DFT results

1. CaCrSe4 (I41/amd): LDA (remark: doubtful: it includes the strain energy of another functional's geometry) formation energy -0.64 eV per atom